Simulation summary

Q: What does r2SCAN meta-GGA give for the La-Y-In-Al compound LaYInAl (space group F-43m, #216)?
A: The B0 is 57 GPa.

Task: estimate the r²SCAN+rVV10 result for Hg4Te3S (space group P-4m2).
Answer: Im ε_inter at ħω = 3 eV 8.1 and Im ε_inter at ħω = 5 eV 8.1